Relaxed structures from a DFT study of a Si vacancy near the interface of HfO2/SiO2 on Si0.75Ge0.25(001) strained to Si

They can include metastable forms and reference structures, such as a clean host or a free molecule. Learned potentials proposed many of the starting structures, and made any amorphous part.

A periodic cell (Ge22H4Hf33O130Si99, charge +1, net moment 1 μB), relaxed in r2SCAN:
288
Lattice="10.8885 0 0 0 10.8885 0 1.0626 -0.3853 38.1647" pbc="T T T"
O 2.798 2.788 0.137
Si 4.026 3.862 0.238
O 8.293 8.133 0.173
Si 9.466 9.262 0.208
Si 1.565 1.747 0.346
Si 1.996 7.062 0.29
Si 4.08 9.372 0.311
Si 7.195 6.965 0.415
Si 7.489 1.794 0.488
Si 9.124 3.565 0.498
Ge 2.822 0.056 1.54
Si 0.236 8.13 1.507
Si 8.511 0.047 1.648
Si 5.662 2.765 1.613
Si 3.055 5.517 1.656
Ge 5.574 8.134 1.677
Ge 10.91 2.739 1.802
Ge 8.286 5.374 1.76
Si 4.279 1.373 2.935
Ge 1.514 4.233 2.981
Si 9.797 6.783 2.966
Si 1.513 9.526 2.964
Ge 7.027 9.591 2.964
Si 9.713 1.29 3.232
Si 6.886 4.075 3.154
Si 4.315 6.769 3.169
Si 5.618 0.025 4.348
Ge 2.898 2.758 4.32
Ge 8.396 8.14 4.37
Si 2.895 8.215 4.381
Si 8.263 2.703 4.503
Si 0.169 5.507 4.459
Si 0.258 10.838 4.477
Si 5.623 5.401 4.583
Si 6.855 1.338 5.836
Si 1.599 1.394 5.782
Si 9.697 4.088 5.797
Si 7.024 6.799 5.836
Si 1.552 6.871 5.751
Si 9.744 9.52 5.775
Si 4.307 9.565 5.753
Si 4.204 4.011 5.851
Ge 8.357 0.009 7.135
Si 3.182 0.264 7.108
Si 0.207 2.738 7.155
Si 8.326 5.397 7.202
Ge 2.897 5.501 7.151
Ge 0.23 8.21 7.188
Si 5.655 8.194 7.162
Ge 5.166 2.328 7.336
Si 9.744 1.375 8.52
Ge 6.831 3.95 8.525
Si 1.546 4.124 8.525
Si 4.32 6.822 8.541
Si 7.019 9.537 8.542
Ge 1.713 9.708 8.502
Si 9.716 6.796 8.567
Si 11.085 0.032 9.889
Ge 8.351 2.697 9.937
Si 2.986 2.881 9.891
Si 5.634 5.459 9.935
Ge 2.988 8.214 9.932
Si 5.774 0.022 9.969
Si 11.101 5.476 9.958
Si 8.386 8.19 9.957
Si 1.63 1.419 11.078
Si 9.705 4.128 11.258
Si 1.582 6.843 11.307
Si 7.005 6.823 11.27
Si 4.396 9.589 11.265
Si 9.737 9.565 11.334
Si 7.035 1.357 11.415
Si 4.327 4.14 11.373
Ge 2.983 0.127 12.512
Ge 11.096 2.688 12.52
Ge 8.347 5.478 12.709
Si 2.98 5.569 12.709
Ge 5.716 8.197 12.744
Si 11.119 8.199 12.682
Si 8.378 -0.021 12.804
Si 5.679 2.747 12.772
Ge 1.575 4.099 13.88
Si 1.669 9.614 13.873
Si 4.307 1.349 14.082
Si 9.808 1.337 14.05
Si 9.764 6.862 14.072
Si 6.999 4.108 14.176
Si 4.254 6.936 14.188
Ge 7.061 9.531 14.344
Si 2.653 2.525 15.239
Si 10.934 5.228 15.246
Si 0.567 0.187 15.305
Si 8.735 2.973 15.332
Si 3.275 8.791 15.363
Si 5.083 10.437 15.404
Si 5.853 5.769 15.462
Si 8.277 7.838 15.638
O 1.584 1.393 15.733
O 9.831 4.117 15.795
O 7.087 6.754 15.877
H 0.822 5.837 16.344
O 3.068 3.33 16.577
O 8.21 2.181 16.658
O 11.203 10.251 16.699
H 5.342 -0.022 16.808
O 2.486 8.664 16.821
O 5.12 5.434 16.874
O 8.92 8.082 17.123
Si 1.286 9.373 17.689
O 6.492 3.559 17.988
Si 2.602 3.39 18.132
Si 7.871 2.718 18.158
O 1.079 3.988 18.233
O 10.048 5.914 18.152
Si 5.334 4.654 18.275
Si 9.801 7.5 18.375
O 11.233 8.254 18.375
O 9.236 3.475 18.64
O 2.686 1.905 18.733
O 3.847 4.219 18.789
Si 10.511 4.496 18.82
O 1.972 10.278 18.834
O 7.441 1.518 19.123
O 5.979 5.562 19.444
Si 2.073 0.767 19.693
O 9.014 7.742 19.793
O 0.569 1.282 20.049
O 6.666 10.081 20.139
Si 7.53 0.556 20.415
O 10.73 4.741 20.386
O 9.129 0.272 20.585
O 2.938 0.578 21.034
Si 6.397 5.189 20.971
Si 10.391 1.038 21.216
O 7.838 4.527 21.239
Si 9.2 7.997 21.393
Hf 5.999 8.81 21.478
O 5.286 4.161 21.591
O 6.391 6.666 21.663
O 10.374 8.959 21.739
O 7.076 1.219 21.806
O 3.254 5.758 21.822
Hf 9.72 4.467 22.003
O 4.15 8.23 22.034
O 10.033 2.423 22.058
O 9.322 6.584 22.239
O 7.861 8.58 22.215
O 2.857 3.141 22.324
O 1.552 7.698 22.309
Si 3.891 4.367 22.353
O 11.041 0.282 22.496
Si 3.016 7.186 22.529
O 5.39 10.283 22.739
Hf 3.152 1.036 22.953
O 11.297 4.818 23.309
Hf 0.696 9.234 23.286
O 2.586 9.957 23.447
Hf 7.582 6.642 23.497
Hf 6.58 0.853 23.7
O 4.904 1.96 23.748
O 1.591 1.815 23.893
O 3.841 4.602 24.01
O 6.472 5.012 23.98
Hf 10.436 1.539 24.121
O 8.862 4.864 24.108
O 8.409 1.983 24.166
O 3.348 7.21 24.205
O 5.88 7.619 24.198
Hf 1.849 3.829 24.338
Hf 4.437 9.197 24.291
O 11.463 7.826 24.82
Hf 10.43 6.031 24.9
O 10.638 10.601 24.895
O 8.73 7.45 24.952
Hf 5.039 5.925 25.145
O 6.22 10.148 25.053
O 3.714 0.336 25.22
Hf 7.503 3.607 25.175
O 10.998 3.072 25.419
O 1.379 5.478 25.632
O 6.582 1.671 25.709
Hf 4.542 2.198 25.888
O 2.716 3.009 26.061
O 5.587 4.011 26.089
Hf 2.155 7.315 26.173
O 3.714 8.771 26.192
O 6.697 6.27 26.486
O 3.758 6.021 26.67
O 8.603 9.763 26.684
O 9.786 5.989 26.772
Hf 6.82 -0.251 26.919
Hf 8.296 7.581 26.948
O 1.453 0.773 27.014
O 1.277 9.115 27.031
Hf 10.521 10.418 26.95
O 7.992 3.751 27.07
Hf 3.017 10.471 27.068
O 9.921 1.45 27.195
Hf 0.933 2.711 27.317
O 4.688 0.885 27.517
O 6.494 8.811 27.722
Hf 6.503 4.91 28.052
O 1.938 6.896 28.233
O 9.969 7.935 28.187
O 7.261 1.125 28.355
O 10.384 3.906 28.368
Hf 8.87 2.488 28.54
O 2.235 3.781 28.483
O 4.899 3.657 28.61
Hf 3.372 5.464 28.653
O 8.018 6.163 28.712
Hf 9.949 5.847 28.914
O 5.216 6.38 29.01
O 2.766 9.712 29.029
O 10.615 10.326 29.035
Hf 0.828 8.504 29.139
Hf 5.59 1.871 29.365
O 0.915 1.859 29.515
O 7.289 3.459 29.568
Hf 5.758 8.32 29.55
O 5.4 10.473 29.824
O 3.722 1.498 30.064
O 11.061 6.93 30.282
O 9.266 1.869 30.439
Hf 2.348 2.959 30.362
O 2.898 5.104 30.543
O 7.372 8.19 30.533
Hf 10.889 0.481 30.746
Hf 3.597 10.352 30.682
O 9.525 4.654 30.906
O 4.396 8.46 31.056
O 0.913 9.353 31.05
O 5.842 2.491 31.407
Hf 7.918 3.231 31.554
O 1.936 0.848 31.771
O 1.046 3.681 31.817
Si 10.566 4.493 32.121
Si 7.698 8.394 32.101
O 3.492 3.372 32.236
O 7.064 4.914 32.244
Hf 11.15 7.858 32.297
O 9.871 0.079 32.441
O 2.38 7.203 32.425
O 9.159 7.836 32.375
O 7.447 9.943 32.472
Hf 2.502 5.175 32.614
Si 4.821 2.59 32.678
O 7.799 1.698 32.803
O 11.22 5.804 32.79
O 6.489 7.579 32.922
O 3.203 9.828 32.869
Si 8.397 0.234 33.08
O 4.248 1.111 33.064
O 4.711 5.932 33.104
Hf 4.043 7.942 33.117
Si 2.736 0.465 33.156
O 9.749 3.573 33.225
Si 6.36 5.927 33.25
O 5.423 3.309 34.019
O 11.188 8.701 34.102
O 1.912 0.766 34.48
O 2.423 5.17 34.585
O 8.25 0.045 34.708
O 7.165 5.826 34.672
Si 9.963 3.419 34.88
O 3.404 7.589 34.984
O 11.489 2.873 35.235
O 8.777 2.488 35.435
O 9.62 4.894 35.436
O 9.245 7.45 35.421
O 3.471 2.522 35.516
Si 5.097 2.78 35.538
Si 10.747 8.113 35.525
Si 1.936 1.949 35.595
Si 8.472 6.041 35.619
Si 2.428 6.425 35.597
Si 7.792 1.22 35.712
O 6.179 1.552 35.685
O 11.811 6.956 35.906
O 5.421 3.769 36.804
O 10.796 9.188 36.784
O 1.827 1.268 37.069
O 2.843 5.85 37.074
O 7.859 5.963 37.13
O 8.11 0.746 37.222
H 5.846 9.547 37.294
H 10.709 3.638 37.363
O 4.016 7.914 37.983

A periodic cell (Ge22H4Hf33O130Si99, charge +2), relaxed in r2SCAN:
288
Lattice="10.8885 0 0 0 10.8885 0 1.0626 -0.3853 38.1647" pbc="T T T"
O 2.875 2.787 0.151
Si 4.088 3.878 0.219
O 8.351 8.154 0.196
Si 9.516 9.287 0.193
Si 1.629 1.764 0.342
Si 2.039 7.071 0.286
Si 4.129 9.401 0.32
Si 7.241 6.999 0.412
Si 7.561 1.833 0.475
Si 9.234 3.595 0.514
Si 0.288 8.158 1.502
Ge 2.873 0.082 1.573
Si 8.558 0.08 1.641
Si 5.73 2.797 1.611
Ge 8.343 5.398 1.746
Si 3.113 5.516 1.652
Ge 5.633 8.194 1.703
Ge 0.134 2.76 1.847
Si 9.855 6.801 2.944
Si 4.357 1.4 2.954
Si 1.554 9.537 2.972
Ge 7.081 9.654 2.991
Si 6.947 4.11 3.144
Ge 1.673 4.215 3.072
Si 4.354 6.794 3.141
Si 9.783 1.293 3.204
Si 5.646 0.089 4.43
Si 0.231 5.51 4.439
Si 2.935 8.207 4.376
Ge 8.459 8.182 4.351
Si 0.297 -0.028 4.481
Si 8.346 2.731 4.463
Ge 3.109 2.759 4.5
Si 5.697 5.467 4.558
Si 1.596 6.848 5.741
Si 1.62 1.398 5.801
Si 6.985 1.404 5.824
Si 9.752 4.106 5.775
Si 7.076 6.865 5.807
Si 4.317 9.544 5.763
Si 9.784 9.53 5.769
Si 4.511 4.088 6.029
Si 2.963 0.025 7.114
Si 8.344 5.418 7.136
Ge 8.367 0.007 7.167
Si 0.221 2.74 7.157
Ge 2.946 5.481 7.196
Ge 11.067 8.115 7.189
Si 5.669 8.195 7.166
Ge 6.699 3.976 8.219
Si 9.736 1.39 8.518
Si 1.531 4.125 8.542
Si 9.678 6.75 8.585
Si 4.305 6.858 8.56
Si 7.029 9.511 8.562
Ge 1.556 9.568 8.551
Ge 4.25 1.307 8.656
Ge 8.216 2.708 9.812
Si 11.024 0.012 9.91
Si 2.943 2.861 9.917
Si 5.6 5.42 9.87
Si 11.067 5.445 9.941
Si 8.362 8.155 9.94
Si 5.753 0.006 9.958
Ge 2.942 8.193 9.972
Si 1.562 1.379 11.117
Si 9.608 4.115 11.201
Si 6.975 6.779 11.241
Si 1.536 6.804 11.318
Si 9.688 9.535 11.341
Si 4.341 9.571 11.297
Si 7.004 1.362 11.4
Si 4.311 4.133 11.371
Ge 2.954 0.124 12.531
Ge 10.99 2.654 12.478
Si 2.951 5.539 12.7
Ge 8.309 5.463 12.689
Ge 5.669 8.158 12.719
Si 11.084 8.179 12.678
Si 8.329 -0.03 12.784
Si 5.649 2.734 12.769
Ge 1.507 4.065 13.83
Si 1.634 9.59 13.866
Si 9.754 1.308 14.048
Si 4.278 1.346 14.095
Si 9.727 6.844 14.066
Si 6.97 4.097 14.168
Si 4.212 6.909 14.183
Ge 7.019 9.507 14.32
Si 2.602 2.515 15.218
Si 10.902 5.207 15.225
Si 0.527 0.164 15.294
Si 8.696 2.955 15.327
Si 3.239 8.771 15.356
Si 5.048 10.411 15.394
Si 5.818 5.755 15.455
Si 8.245 7.831 15.627
O 1.547 1.37 15.704
O 9.803 4.092 15.768
O 7.046 6.754 15.847
H 0.813 5.808 16.309
O 2.997 3.351 16.538
O 8.171 2.167 16.647
O 11.169 10.232 16.684
H 5.33 -0.061 16.795
O 2.451 8.648 16.807
O 5.092 5.423 16.863
O 8.889 8.077 17.105
Si 1.256 9.362 17.685
O 6.454 3.543 17.969
Si 2.559 3.389 18.11
O 10.013 5.909 18.119
Si 7.836 2.71 18.153
O 1.038 3.986 18.213
Si 5.304 4.643 18.27
Si 9.769 7.493 18.366
O 11.203 8.243 18.361
O 9.201 3.475 18.614
O 2.651 1.896 18.687
O 3.811 4.21 18.761
Si 10.474 4.496 18.807
O 1.949 10.275 18.812
O 7.414 1.507 19.111
O 5.955 5.549 19.432
Si 2.053 0.769 19.673
O 8.989 7.736 19.78
O 11.44 1.281 20.031
O 6.651 10.074 20.129
Si 7.514 0.549 20.407
O 10.699 4.75 20.366
O 9.115 0.272 20.565
O 2.927 0.588 21.007
Si 6.386 5.187 20.962
Si 10.375 1.038 21.204
O 7.828 4.522 21.219
Si 9.189 7.997 21.383
Hf 5.988 8.809 21.477
O 5.277 4.159 21.582
O 6.384 6.665 21.648
O 10.369 8.955 21.715
O 7.067 1.216 21.797
O 3.248 5.759 21.814
O 10.022 2.424 22.041
Hf 9.706 4.467 21.998
O 4.138 8.232 22.019
O 9.31 6.584 22.227
O 7.854 8.582 22.208
O 2.849 3.143 22.313
Si 3.884 4.368 22.347
O 1.542 7.697 22.3
O 11.024 0.281 22.482
Si 3.008 7.187 22.521
O 5.377 10.288 22.731
Hf 3.146 1.038 22.934
O 11.288 4.817 23.296
Hf 0.687 9.234 23.271
O 2.576 9.962 23.43
Hf 7.574 6.647 23.49
Hf 6.573 0.855 23.692
O 4.895 1.961 23.737
O 1.586 1.814 23.878
O 3.835 4.602 24.003
O 6.465 5.016 23.973
Hf 10.43 1.541 24.11
O 8.856 4.867 24.096
O 8.404 1.988 24.156
O 3.341 7.213 24.196
O 5.872 7.624 24.183
Hf 1.841 3.83 24.326
Hf 4.427 9.202 24.285
O 11.457 7.831 24.81
Hf 10.426 6.035 24.888
O 8.726 7.454 24.941
O 10.637 10.607 24.888
O 6.215 10.151 25.045
Hf 5.033 5.929 25.138
O 3.709 0.336 25.21
Hf 7.497 3.61 25.168
O 10.996 3.074 25.41
O 1.374 5.482 25.618
O 6.576 1.676 25.698
Hf 4.535 2.203 25.873
O 2.709 3.014 26.053
O 5.581 4.016 26.086
Hf 2.148 7.319 26.163
O 3.71 8.773 26.184
O 6.694 6.277 26.478
O 3.753 6.026 26.664
O 8.603 9.771 26.674
O 9.785 5.995 26.763
Hf 6.821 -0.245 26.909
Hf 8.295 7.588 26.938
Hf 10.521 10.425 26.941
O 1.453 0.78 27.015
O 1.276 9.122 27.023
O 7.989 3.757 27.063
Hf 3.018 10.477 27.058
O 9.923 1.457 27.191
Hf 0.934 2.72 27.308
O 4.682 0.898 27.509
O 6.499 8.818 27.717
Hf 6.503 4.92 28.047
O 1.927 6.897 28.224
O 9.971 7.942 28.178
O 7.259 1.133 28.346
O 10.384 3.914 28.364
Hf 8.87 2.496 28.53
O 2.238 3.79 28.48
O 4.9 3.671 28.618
Hf 3.372 5.476 28.645
O 8.021 6.17 28.707
Hf 9.954 5.859 28.901
O 5.217 6.394 29.006
O 2.771 9.711 29.018
O 10.618 10.334 29.032
Hf 0.832 8.515 29.127
Hf 5.591 1.878 29.355
O 0.923 1.869 29.52
Hf 5.77 8.331 29.546
O 7.293 3.469 29.564
O 5.397 10.477 29.814
O 3.727 1.504 30.07
O 11.059 6.947 30.282
O 9.267 1.874 30.433
Hf 2.358 2.971 30.358
O 2.899 5.122 30.541
O 7.385 8.212 30.535
Hf 10.897 0.492 30.738
Hf 3.593 10.356 30.673
O 9.538 4.656 30.916
O 0.939 9.366 31.041
O 4.408 8.469 31.059
O 5.861 2.487 31.405
Hf 7.929 3.239 31.543
O 1.946 0.86 31.78
O 1.066 3.692 31.825
Si 10.585 4.505 32.125
Si 7.715 8.417 32.101
O 3.517 3.391 32.231
O 7.083 4.923 32.25
Hf 11.167 7.87 32.279
O 9.891 0.091 32.443
O 2.399 7.217 32.429
O 9.176 7.862 32.383
O 7.46 9.964 32.482
Hf 2.521 5.189 32.606
Si 4.839 2.6 32.671
O 7.827 1.723 32.821
O 11.24 5.82 32.788
O 6.51 7.596 32.924
O 3.221 9.842 32.875
Si 8.419 0.253 33.081
O 4.26 1.133 33.085
O 4.733 5.947 33.113
Hf 4.066 7.958 33.107
Si 2.752 0.478 33.159
O 9.783 3.596 33.249
Si 6.382 5.944 33.248
O 5.449 3.319 34.014
O 11.225 8.708 34.098
O 1.94 0.784 34.494
O 2.439 5.188 34.588
O 8.284 0.064 34.715
O 7.197 5.845 34.674
Si 9.997 3.444 34.892
O 3.434 7.613 34.993
O 11.52 2.894 35.265
O 9.28 7.47 35.438
O 3.505 2.542 35.541
O 8.816 2.512 35.461
Si 5.131 2.795 35.527
O 9.647 4.911 35.475
Si 10.785 8.129 35.517
Si 1.969 1.969 35.6
Si 8.499 6.064 35.618
Si 2.459 6.447 35.589
Si 7.829 1.243 35.709
O 6.215 1.572 35.701
O 11.848 6.983 35.937
O 5.466 3.792 36.795
O 10.831 9.217 36.779
O 1.869 1.29 37.088
O 2.89 5.871 37.073
O 7.876 6.011 37.138
O 8.154 0.776 37.23
H 5.868 9.586 37.295
H 10.847 3.675 37.394
O 4.072 7.927 38.025

A periodic cell (Ge22H4Hf33O130Si99, charge +3, net moment 1 μB), relaxed in r2SCAN:
288
Lattice="10.8885 0 0 0 10.8885 0 1.0626 -0.3853 38.1647" pbc="T T T"
O 2.849 2.713 0.159
Si 4.048 3.815 0.209
O 8.327 8.104 0.212
Si 9.489 9.237 0.179
Si 1.584 1.709 0.307
Si 1.984 6.96 0.282
Si 4.065 9.333 0.252
Si 7.217 6.942 0.377
Si 7.516 1.766 0.464
Si 9.162 3.539 0.47
Si 0.253 8.09 1.511
Ge 2.824 0.005 1.55
Si 5.683 2.733 1.637
Ge 5.591 8.148 1.638
Si 8.535 0.023 1.664
Ge 8.308 5.338 1.744
Si 3.049 5.412 1.698
Ge 0.064 2.709 1.799
Si 4.284 1.322 2.938
Si 9.816 6.739 2.938
Ge 7.026 9.572 2.947
Si 1.512 9.481 2.972
Ge 1.573 4.079 3.083
Si 6.917 4.054 3.145
Si 4.335 6.763 3.097
Si 9.779 1.263 3.218
Ge 8.389 8.101 4.347
Si 5.619 0.016 4.388
Si 2.896 8.156 4.366
Ge 2.925 2.537 4.539
Si 8.345 2.688 4.455
Si 5.63 5.427 4.52
Si 0.193 5.456 4.455
Si 0.262 10.777 4.514
Si 4.34 9.448 5.691
Si 6.966 1.35 5.766
Si 4.242 4.067 5.798
Si 9.74 4.057 5.797
Si 1.547 6.832 5.75
Si 7.029 6.788 5.812
Si 9.697 9.475 5.755
Si 1.579 1.08 6.075
Ge 8.353 -0.007 7.149
Si 0.215 2.692 7.208
Ge 5.609 2.712 7.171
Ge 2.895 5.472 7.173
Si 8.43 5.477 7.19
Ge 0.213 8.207 7.169
Si 5.664 8.188 7.18
Ge 1.633 9.912 8.2
Si 9.681 1.406 8.545
Si 4.292 6.848 8.529
Si 4.307 1.425 8.643
Si 1.533 4.111 8.561
Ge 6.99 4.155 8.555
Si 9.742 6.841 8.59
Si 7.001 9.544 8.569
Ge 2.937 8.372 9.791
Si 5.69 0.054 9.941
Si 11.054 0.054 9.858
Si 2.947 2.833 9.929
Si 11.1 5.493 9.945
Si 8.366 8.205 9.947
Ge 8.335 2.742 9.986
Si 5.614 5.513 9.96
Si 1.537 1.431 11.121
Si 1.56 6.936 11.229
Si 9.697 4.17 11.282
Si 6.981 6.865 11.293
Si 4.353 9.601 11.265
Si 9.711 9.582 11.314
Si 6.981 1.388 11.408
Si 4.304 4.168 11.375
Ge 2.938 0.149 12.53
Ge 11.051 2.699 12.572
Ge 8.321 5.504 12.735
Si 2.965 5.643 12.653
Si 11.088 8.226 12.668
Si 8.338 0.005 12.779
Si 5.646 2.778 12.783
Ge 5.663 8.227 12.759
Ge 1.55 4.17 13.84
Si 1.637 9.624 13.872
Si 9.75 1.347 14.048
Si 4.269 1.377 14.08
Si 9.743 6.892 14.073
Si 6.971 4.129 14.187
Si 4.214 6.96 14.188
Ge 7.021 9.57 14.338
Si 2.615 2.583 15.236
Si 0.532 0.21 15.319
Si 10.917 5.258 15.267
Si 8.705 2.981 15.364
Si 3.241 8.812 15.383
Si 5.048 10.477 15.424
Si 5.813 5.792 15.483
O 1.522 1.454 15.669
Si 8.251 7.871 15.653
O 9.821 4.123 15.761
O 7.049 6.794 15.833
H 0.81 5.857 16.362
O 3.02 3.376 16.568
O 8.185 2.188 16.673
O 11.196 10.281 16.704
H 5.321 0.021 16.821
O 2.45 8.672 16.821
O 5.087 5.472 16.887
O 8.889 8.101 17.125
Si 1.263 9.389 17.715
O 6.469 3.59 17.942
Si 2.568 3.41 18.142
O 10.022 5.928 18.126
Si 7.836 2.742 18.18
O 1.047 4.009 18.223
Si 5.311 4.672 18.288
Si 9.769 7.509 18.39
O 11.198 8.27 18.366
O 9.21 3.499 18.623
O 2.66 1.911 18.697
O 3.823 4.23 18.783
Si 10.483 4.519 18.829
O 1.965 10.293 18.834
O 7.383 1.554 19.139
O 5.968 5.572 19.444
Si 2.068 0.787 19.699
O 8.979 7.744 19.792
O 0.565 1.299 20.044
O 6.654 10.088 20.126
Si 7.515 0.562 20.415
O 10.71 4.774 20.382
O 9.122 0.296 20.53
O 2.948 0.597 21.02
Si 6.393 5.199 20.978
Si 10.373 1.049 21.204
O 7.833 4.528 21.215
Si 9.185 8.006 21.397
Hf 5.989 8.824 21.482
O 5.281 4.167 21.581
O 6.393 6.678 21.659
O 10.374 8.959 21.703
O 7.084 1.209 21.815
O 3.249 5.759 21.809
O 10.019 2.433 22.041
Hf 9.705 4.473 22.014
O 4.144 8.231 22.018
O 9.306 6.593 22.236
O 7.854 8.6 22.218
O 2.857 3.14 22.315
Si 3.887 4.37 22.348
O 1.546 7.7 22.292
O 11.007 0.281 22.481
Si 3.009 7.187 22.517
O 5.369 10.296 22.736
Hf 3.157 1.038 22.954
O 11.292 4.82 23.299
Hf 0.687 9.232 23.269
O 2.573 9.961 23.43
Hf 7.573 6.654 23.504
Hf 6.576 0.85 23.709
O 4.902 1.965 23.753
O 1.582 1.811 23.874
O 3.835 4.607 24.002
O 6.468 5.017 23.971
Hf 10.427 1.536 24.113
O 8.857 4.864 24.095
O 8.403 1.987 24.162
O 3.34 7.213 24.193
O 5.87 7.624 24.194
Hf 1.844 3.826 24.326
Hf 4.423 9.199 24.288
O 11.459 7.824 24.804
Hf 10.427 6.029 24.893
O 10.635 10.599 24.884
O 8.73 7.451 24.951
O 6.214 10.142 25.049
Hf 5.033 5.924 25.138
O 3.708 0.331 25.21
Hf 7.497 3.607 25.17
O 10.994 3.072 25.407
O 1.375 5.474 25.623
O 6.579 1.666 25.711
Hf 4.539 2.196 25.889
O 2.71 3.004 26.048
O 5.581 4.009 26.081
Hf 2.148 7.311 26.16
O 3.708 8.766 26.186
O 6.697 6.258 26.477
O 3.752 6.018 26.663
O 8.601 9.755 26.68
O 9.782 5.976 26.767
Hf 6.816 -0.267 26.916
Hf 8.291 7.574 26.945
Hf 10.517 10.413 26.936
O 1.45 0.768 27.009
O 1.269 9.107 27.023
O 7.987 3.74 27.066
Hf 3.013 10.465 27.06
O 9.919 1.445 27.182
Hf 0.927 2.707 27.299
O 4.683 0.873 27.513
O 6.499 8.79 27.718
Hf 6.498 4.899 28.044
O 1.924 6.881 28.224
O 9.963 7.918 28.187
O 7.26 1.107 28.351
O 10.38 3.892 28.365
Hf 8.865 2.475 28.528
O 2.233 3.767 28.476
O 4.895 3.636 28.599
Hf 3.361 5.456 28.637
O 8.013 6.146 28.71
Hf 9.944 5.834 28.9
O 5.209 6.363 29.005
O 2.761 9.691 29.017
O 10.612 10.315 29.027
Hf 0.823 8.493 29.124
Hf 5.588 1.855 29.348
O 0.913 1.845 29.519
Hf 5.766 8.298 29.543
O 7.282 3.44 29.563
O 5.393 10.44 29.808
O 3.726 1.474 30.068
Hf 2.353 2.94 30.347
O 11.054 6.918 30.284
O 9.256 1.848 30.435
O 2.894 5.094 30.537
O 7.379 8.176 30.534
Hf 10.887 0.465 30.733
Hf 3.593 10.325 30.666
O 9.524 4.626 30.912
O 0.92 9.336 31.041
O 4.4 8.434 31.06
O 5.854 2.454 31.404
Hf 7.919 3.203 31.537
O 1.943 0.824 31.77
O 1.056 3.66 31.815
Si 10.574 4.47 32.116
Si 7.702 8.384 32.099
O 3.504 3.357 32.227
O 7.071 4.889 32.241
Hf 11.151 7.834 32.265
O 9.88 0.061 32.442
O 2.382 7.186 32.433
O 9.161 7.829 32.394
O 7.446 9.932 32.478
Hf 2.506 5.156 32.589
Si 4.827 2.568 32.663
O 7.812 1.692 32.831
O 11.223 5.783 32.787
O 6.494 7.563 32.921
O 3.217 9.807 32.878
Si 8.406 0.219 33.072
Si 2.745 0.443 33.147
O 4.251 1.104 33.092
O 4.717 5.911 33.103
Hf 4.051 7.923 33.101
O 9.77 3.549 33.235
Si 6.365 5.91 33.232
O 5.431 3.289 34.012
O 11.221 8.667 34.096
O 1.92 0.748 34.476
O 2.418 5.136 34.578
O 8.271 0.02 34.711
O 7.179 5.807 34.661
Si 9.979 3.397 34.873
O 3.429 7.555 35.004
O 11.501 2.857 35.259
O 9.27 7.427 35.441
O 3.486 2.502 35.547
O 8.807 2.467 35.473
Si 5.11 2.754 35.514
O 9.636 4.867 35.453
Si 10.777 8.082 35.504
Si 1.948 1.932 35.573
Si 8.489 6.018 35.588
Si 2.443 6.39 35.577
Si 7.809 1.2 35.695
O 6.198 1.538 35.7
O 11.84 6.943 35.948
O 5.437 3.744 36.801
O 10.809 9.171 36.776
O 1.837 1.238 37.059
O 2.847 5.776 37.067
O 7.87 5.944 37.114
O 8.11 0.714 37.225
H 5.749 9.506 37.193
H 10.78 3.625 37.357
O 4.032 7.808 38.05
